Calculated properties

Compound; Symmetry; Case; Functional; Remark; Result
reaction Al(CH3CH(CH2)CH3)(iPr-amd)* → Al(CH3CH(CH2)CH3)* + iPr-amd* on Al/Co-terminated CoAl(110); -; iPr-amd: N,N'-diisopropylacetamidinate; rev-vdW-DF2; -; "Al-N bond length in the transition state (breaking bond) 2.85 Å; imaginary frequency of the transition state (magnitude, rigid slab) 84 cm⁻¹; transition-state net Bader charge of the adsorbate 0.13 e; ZPVE correction to the forward barrier height -0.01 eV"
gas-phase unimolecular decomposition of the CaBr2 cation to CaBr + Br⁺; -; -; ωB97M-V//ωB97X-D3(BJ); not checked against measurements; reaction energy for dissociation at 0 K 6.92 eV
NiAl; Pm-3m; Ga migration by the vacancy mechanism, on Al's site, paired with a vacancy of Al; optB86b-vdW on r²SCAN geometries; "not checked against measurements; an upper bound; activation energies built on it missed their lab check"; "barrier to long-range 3D migration 1.80 eV; highest transition-state energy among the impurity hops, referenced to the ground-state impurity–vacancy complex 1.46 eV"
Si3H8* → SiH3SiHSiH3* + H* on C49 TiSi2(021) (Si-terminated, a < c < b setting); -; -; harmonic transition-state theory on rev-vdW-DF2; "this method missed its lab check on barriers; further bonds break past the saddle"; "300 °C reverse rate constant per site at unit coverages, log10(k/s⁻¹) 5.1; log10 of the probability of reaction per surface impingement from the gas at 300 °C 0.0"
interstitial F in amorphous In-Zn-O with an In/Zn atomic ratio of 1/1; -; fluoride site in the -1 state, cation–F distances 2.10 Å (In), 2.44 Å (Zn), 2.45 Å (In), EF at the CB edge, vs. ½F2; HSE06; "a learned potential made the glass; not checked against measurements; one site in one model"; ΔEf (charge -1) -3.07 eV
Mo((CH3)3CN)2(N(CH3)2)2 adsorbed on Mo(110) precovered with 9.1 NH per nm²; -; slab cell with a surface area of 1.75 nm²; r²SCAN+rVV10//rev-vdW-DF2; "the same calculation in rev-vdW-DF2 missed its lab check on clean surfaces; it may split as it lands"; energy of adsorption (negative = exothermic) -1.28 eV
the product complex of the gas-phase ligand exchange CuCl + Al(N(CH3)2)3 → Cu(N(CH3)2) + Al(N(CH3)2)2Cl; -; singlet; PBE0-D3(BJ)//ωB97X-D3(BJ); not checked against measurements; enthalpy change from the free reactants at 298 K -187.1 kJ mol⁻¹
a-Ga2O3; -; "O atom (neighbours Ga at 1.88 Å (which has 5 O), Ga at 1.89 Å (3 O), Ga at 1.95 Å (6 O); 3.36 Å from the defect) at an O vacancy (charge +1; the missing O was bonded to 2 Ga; nearest metals Ga at 1.9 Å, Ga at 2.9 Å, Ga at 3.1 Å, Ga at 3.4 Å and Ga at 3.5 Å)"; r²SCAN; "a learned potential made the glass; this form is never the stable one in HSE06"; "s-orbital spin population in the atom's PAW sphere 0.005 electrons; p contribution to the atom's net spin in its projector augmented-wave (PAW) sphere 0.068 electrons"
OH/4H-SiC(0001) (1 OH on every top-layer Si); -; Hf atom (bonded to 4 F, and to 3 O of the surface) of intact adsorbed HfF4, θ = 1.02 nm⁻²; r²SCAN on r²SCAN+rVV10 geometries; an idealized termination; "ground-state q_Bader(Hf) 2.76 e; Bader charge of Hf with the core hole (hole charge included) 3.00 e; extra electrons in the adsorbate's Bader volumes with the core hole relative to the ground state (overestimate of charge transfer) 0.25"
antiparallel bilayer of WS2 on MoS2 midway between AbA BaB and AbA CbC stacking; -; stacking written bottom first, anions in caps, coherently strained layers, applied Ez = D/ε_0 with +z up the layer normal, fixed geometry; rev-vdW-DF2; not checked against measurements; "energy relative to AbA BaB stacking at -2 V/nm 21.52 meV per unit cell; energy relative to AbA BaB stacking at -1 V/nm 21.55 meV per unit cell; energy relative to AbA BaB stacking at -0.4 V/nm 21.57 meV per unit cell; energy relative to AbA BaB stacking at 0 V/nm 21.58 meV per unit cell; energy relative to AbA BaB stacking at 0.4 V/nm 21.58 meV per unit cell; energy relative to AbA BaB stacking at 1 V/nm 21.59 meV per unit cell"
amorphous In-Ga-Zn oxide (In:Ga:Zn = 2:1:3); -; "O atom (bonded to 3 In and 1 Zn; 2.80 Å from the defect) at an O vacancy (charge +2; the missing O was bonded to 2 In and 1 Zn; nearest metals Zn at 2.1 Å, In at 2.2 Å, In at 2.3 Å, In at 3.3 Å and Zn at 3.5 Å)"; LAK on r²SCAN geometries; "such values missed their lab check; a learned potential made the glass"; oxygen-17 quadrupolar coupling C_Q 1.63 MHz
amorphous SiO2 bearing 4.1 OH groups per square nanometer; -; "C atom (in C4H12NSi; bonded to N and 3 C) of the adsorbed product of the step O-H* + SiH2(NHtBu)2 → O-SiH2(NHtBu)* + tBuNH2, θ = 0.69 nm⁻²"; PBEsol ΔSCF on r²SCAN+rVV10 geometries; "not checked against measurements; one small patch, and a learned potential made the glass; the surface is metastable, as it has a lower form; the product may have lower forms"; core-level C 1s binding-energy shift (relative to C bonded to N and 3 C in gaseous SiH2(NHtBu)2) 0.16 eV
Ir; Fm-3m; open step along [11-2] on the (111) surface, unreconstructed, one layer high, from the vicinal (243) surface with terraces 8.1 Å wide; r²SCAN+rVV10 on rescaled PBEsol geometries; this method missed its lab check; "formation energy per step-edge period 1390 meV; E_step per unit length 295.0 meV/Å"
gaseous CF3CF2CCCF2; -; -; ωB97M-V//ωB97X-D3(BJ); not checked against measurements; adiabatic IE 8.56 eV
amorphous HfO2 surface bearing 6.7 OH groups per nm²; -; "reaction O-[C3H7Cl2Si]* + Hf(NMe2)4 → O-Hf(NMe2)3* + [C3H7Cl2Si]NMe2* (Hf(NMe2)4 = tetrakis(dimethylamido)hafnium) at a full inhibitor layer of trichloro(propyl)silane (bound by Si(nPr)Cl3 + H* → SiC3H7Cl2* + HCl; 2.5 per nm²), less one molecule per cell,, A = 1.19 nm², P = 10 Pa"; transition-state theory on rev-vdW-DF2//r²SCAN+rVV10; "not checked against measurements; a by-product's leaving isn't counted; a higher saddle may lie on the way; an unconfirmed saddle; one patch of a glass that a learned potential made; the product can fall back, so it assumes a further step that takes 1 s; with estimated vibrations"; "log10 of the net rate per site in s⁻¹ at 150 °C, for this reaction in the absence of competing ones -13.9; log10 of the net rate per site in s⁻¹ at 250 °C, for this reaction in the absence of competing ones -15.2; log10 of the net rate per site in s⁻¹ at 350 °C, for this reaction in the absence of competing ones -16.1"
single W_Si defect 2.5 Å beneath the Si-terminated t-WSi2(112) surface; -; -; RPBE on rescaled rev-vdW-DF2 geometries; the same calculation in rev-vdW-DF2 missed its lab check on pure metals; "energy to replace one silicon atom with tungsten using the elemental solids as reservoirs 1.95 eV; ΔE_seg (this site minus the equivalent site at 4.4 Å depth) -0.31 eV"
[MoOCl2(H2O)3](aq) (distorted Oh, singlet) → [MoOCl2(H2O)2](aq) (TBP, singlet); -; balanced with H2O(l); r²SCAN-D4/SMD//B3LYP-D4 with no outer waters; not checked against measurements; ΔG°(25 °C) 3.9 kJ mol⁻¹
bond scission of adsorbed CF3C(O)CC(O)O that gives CF2C(O)CC(O)O* and F* on copper (111); -; -; harmonic transition-state theory on optB88-vdW//rev-vdW-DF2; the same calculation in rev-vdW-DF2 missed its lab check on barriers; "log10 of the forward rate constant in s⁻¹ at 200 °C 4.8; log10 of the forward rate constant in s⁻¹ at 300 °C 6.3; log10 of the forward rate constant in s⁻¹ at 400 °C 7.3; 300 °C reverse rate constant per site at unit coverages, log10(k/s⁻¹) 11.0"
wurtzite AlN co-doped with Zn (8.33% of cation sites) and Zr (8.33% of cation sites); -; (0001)-oriented film at +1% biaxial strain, single Al40Zn4Zr4N48 special quasirandom structure; r²SCAN+rVV10; -; "mean Z*⊥(N), perpendicular to c -2.62 e; mean Born dynamical charge of N along [0001] or [001] (c axis) -2.83 e"
a free-standing (010) film of 6 cation layers cut from monoclinic (P21/c) ZrO2; -; with 1 HCl taken up on each face per 27 Å² cell; r²SCAN+rVV10; not checked against measurements; "Δd_1,2/d_bulk (cation layers counted from the surface, average of both surfaces) 0.0 %; Δd_2,3/d_bulk (cation layers counted from the surface, average of both surfaces) 0.4 %; Δd_3,4/d_bulk (cation layers counted from the surface, average of both surfaces) -0.2 %"
[Cu(C3H2O4)(H2O)3] in aqueous solution; -; "square pyramidal, doublet, ligand bound by 2 carboxyl O; ligand, in any protonation state: malonate"; ωB97M-V/SMD//B3LYP-D4 with 12 explicit outer waters; -; total charge on the outer waters from IAO population analysis 0.05 e
SiCl3I(ads) → SiCl3(ads) + I(ads) on Si-terminated RhSi(011) (MnP type, axes b < a < c); -; -; harmonic transition-state theory on r²SCAN+rVV10//rev-vdW-DF2; "the same calculation in rev-vdW-DF2 missed its lab check on barriers; only an estimate, as no saddle converged"; "log10 of the forward rate constant in s⁻¹ at 200 °C 8.9; log10 of the forward rate constant in s⁻¹ at 300 °C 9.6; log10 of the forward rate constant in s⁻¹ at 400 °C 10.1; 300 °C reverse rate constant per site at unit coverages, log10(k/s⁻¹) -2.9; log10 of the probability of reaction per surface impingement from the gas at 300 °C -1.2"
dissociative attachment of a free electron to AsOF3 (gas phase, products AsF3⁻ and O); -; -; ωB97M-V//ωB97X-D3(BJ); "not checked against measurements; unsure, as CCSD(T) disagrees"; 0 K thermochemical limit for the reaction 1.96 eV
gas-phase dissociation Zr(NMe2)(OH) → Zr(NMe2) + OH; -; -; PBE0-D3(BJ)//ωB97X-D3(BJ); "not checked against measurements; a ground state's spin is unsure"; ΔE_diss(0 K) 5.45 eV